First-principles data

The (Mg_{Al} + Zr_{Al}) complex in AlN (charge -1, spin 1/2, about Cs symmetry, nucleus: Al with 4 N at 1.83 to 1.90 Å, 3.13 Å from the atom with the most spin, mean of 2 alike) was studied in DD-PBE0 on HSE06 geometries (remark: the isotropic part lacks core polarization), where its ²⁷Al isotropic hyperfine coupling constant equals 6.36 MHz and its ²⁷Al dipolar hyperfine coupling b (A∥ = a_iso + 2b) equals 1.06 MHz. the transition state of the gas-phase ligand exchange Co(Me-amd)2 + Al(CH3)3 → Co(Me-amd)(CH3) + Al(Me-amd)(CH3)2 (quartet path, step 2 of 2; Me-amd: N,N'-dimethylacetamidinate) was studied in ωB97X-D3(BJ), where its r_Al–N (bond formed during the reaction) equals 2.04 Å and its Mayer bond order of the Al–N bond formed in the reaction equals 0.94. Within ωB97M-V//ωB97X-D3(BJ), an intermediate in the gas-phase formation of PtClF5 and BCl2F from PtF6 and BCl3 via ligand exchange (triplet, whose only reacting bonds are the old Pt-F and the new B-F) (remark: not checked against measurements; strong spin-orbit coupling is left out) is found to have an enthalpy relative to the separated reactants at 298 K of -107.4 kJ mol⁻¹. An ordered monolayer of the phosphonic acid C11H26NO3P (R-PO(OH)2 → RPO3H* + ½ H2, R = 11-aminoundecyl) on pristine Al(111) (3.63 molecules per square nanometre, with 1 in the computational cell) was studied in rev-vdW-DF2, where its number of gauche dihedrals in the tail chains equals 0 per cell, its avg. no. of bonds to substrate equals 2 per molecule and its average distance from the adsorbate's O to the surface Al atoms it is bonded to equals 1.94 Å. the dissociation of adsorbed H2O into adsorbed OH and adsorbed H on the Si-terminated (011) surface of PtSi (b < a < c setting) precovered with 15.8 Si per nm² (lateral cell area: 1.58 nm²) was studied in harmonic transition-state theory on RPBE//rev-vdW-DF2 (remark: the surface itself rearranges; the search may have missed a lower arrangement of the layer), where its log10 of the probability of reaction per surface impingement from the gas at 300 °C equals -5.0. Within r2SCAN+rVV10, a near-interfacial O vacancy in the am-Al2O3/ZnO(11-20) heterostructure (5.3 Å into the amorphous Al2O3 from interface 1, total charge 0, reaction: the O vacancy + H2 → 2 H on its cations) (remark: one path at one site in one model; not checked against measurements) is found to have a forward barrier height of 0.65 eV, a back-reaction barrier, Eb,rev of 1.79 eV and a reaction energy, ΔE of -1.14 eV. Within HSE06, the Ru_{Ti} defect in rutile TiO2 (charge 0, spin 1, about D2h symmetry, nucleus: Ti with 6 O at 1.91 to 1.99 Å, 2.93 Å from the atom with the most spin, mean of 2 alike) (remark: hardly checked against measurements for such a metal) is found to have an A_iso(⁴⁷Ti) of 0.29 MHz and a dipolar hyperfine constant T for ⁴⁷Ti (A∥ = a_iso + 2T) of -0.18 MHz. Within optB88-vdW//rev-vdW-DF2, the reaction CH4* → CH3* + H* on Ni/Si-terminated NiSi(111) precovered with 5.2 CH3 per nm² (1.16 nm² cell) (remark: not checked against measurements) is found to have a ΔrE for separately adsorbed species of 1.02 eV. The (C_{Si} + V_{O}) complex in α-quartz SiO2 [P3_221] (N↑ − N↓ equivalent to 0 μB at q = +2 and 1 μB at q = +1, higher-lying local minimum at q = +1) was studied in HISS (remark: one charge is never the lowest (negative U); an unsure charge correction; such values missed their lab check), where its E(q = +2, Req of q = +1) − E(q = +2, Req of q = +2) equals 2.81 eV, its Huang–Rhys factor S for relaxation in charge state +2 from the geometry of charge state +1 equals 48, its accepting-mode phonon energy ħΩ for charge state +2, along the +2/+1 configuration coordinate equals 55 meV, its E(q = +1, Req of q = +2) − E(q = +1, Req of q = +1) equals 2.11 eV, its Huang–Rhys factor S for relaxation in charge state +1 from the geometry of charge state +2 equals 31 and its accepting-mode phonon energy ħΩ for charge state +1, along the +2/+1 configuration coordinate equals 63 meV. Within RPBE on r2SCAN geometries, In migration by the vacancy mechanism in WC [P-6m2] (on C's site, paired with a vacancy of C, rich limits set by the pure elements or spontaneous vacancies, ignoring other compounds) (remark: the same calculation in r2SCAN missed its lab check; an upper bound; diffusion in real samples may be far faster) is found to have a Q with thermal equilibrium vacancies (W-rich limit) of 4.58 eV and a Q with thermal equilibrium vacancies (C-rich limit) of 4.98 eV. Within HISS, the N_{O} defect in monoclinic ZrO2 (O site with 3 Zr ligands, mean bond length 2.09 Å, net spin moment 1 μB when the charge is +2 and 0 μB when it is +1, metastable geometry at charge +2) (remark: one charge is never the lowest (negative U)) is found to have a mass-weighted atomic displacement between the relaxed +2 and +1 charge states of 2.17 amu^½ Å and a peak atomic displacement for the +2/+1 charge-state pair of 0.18 Å. Within r²SCAN, an extra W atom in amorphous Zr2Al2O7 (charge 0, mean over cells) (remark: a learned potential made the glass) is found to have a Bader charge on the tungsten (W) atom at the migration transition state of 0.81 e, a N↑ − N↓ at the saddle point of migration of 1 μB, a nearest-neighbor distance of W at the transition state of migration of 1.92 Å and a transition-state strain energy of the glass matrix for migration of 6.44 eV. Within LAK on r2SCAN geometries, orthorhombic Pmc2₁ MgZnO2 with W at 1.3×10²¹ cm⁻³ on 6.25% of Mg sites (ordered alloy, periodic neutral dopants, undoped r2SCAN lattice, site symmetry m, no SOC) (remark: not checked against measurements; another form is close in energy, and other methods may prefer it) is found to have a theoretical mean energy of the second-lowest majority-spin in-gap impurity band relative to the VBM of 2.57 eV, a theoretical bottom of the second-lowest majority-spin impurity band in the gap above the valence band edge of 2.56 eV, a theoretical upper band edge of the second-lowest majority-spin defect band in the gap, relative to the valence band top of 2.58 eV, a filling of the second-lowest majority-spin impurity band in the gap of 100 %, a fraction of the second-lowest majority-spin impurity band in the gap localized on W of 69 % and a weight of the second-lowest majority-spin in-gap impurity band on the atoms neighboring W of 22 %. Within LAK on r2SCAN geometries, a Zn atom (bonded to 4 O; 3.41 Å from the defect) at an O vacancy (charge +2; the missing O was bonded to 2 Ga and 1 Zn; nearest metals Ga at 2.3 Å, Ga at 2.5 Å, Ga at 2.6 Å, Zn at 3.1 Å and Ga at 3.4 Å) in Ga-Zn-O in the amorphous phase (Ga:Zn at. ratio 2:1) (remark: such values missed their lab check; a learned potential made the glass) is found to have a ⁶⁷Zn NMR quadrupolar coupling parameter C_Q of 10.5 MHz. Within HSE06, a Ge dangling bond (backed by three O) with added O near the interface of GeO2 on Ge(001) (3.6 Å from interface 2 on the amorphous GeO2 side) (remark: one site in one model; the passivant also bonds to other atoms) is found to have a net spin magnetic moment in charge state +1 of 0.00 μB, a shortest bond distance from the O atom, to a neighbouring Ge, charge state +1 of 1.733 Å and an IAO charge on the oxygen atom (q = +1) of -0.83 e. Within RPBE on r2SCAN geometries, interstitial Mg in amorphous Zr41Si11N48 (relaxed from the largest voids, site-averaged) (remark: the same calculation in r2SCAN missed its lab check; a learned potential made the glass; other atoms move most in some hops; some hops don't start from their lowest state; the glass settled further at some sites; single hops understate the barrier to diffusion) is found to have a minimum single-hop barrier of 0.96 eV and a dissolution energy at the saddle point of the lowest-barrier hop, relative to bulk Mg of 1.31 eV.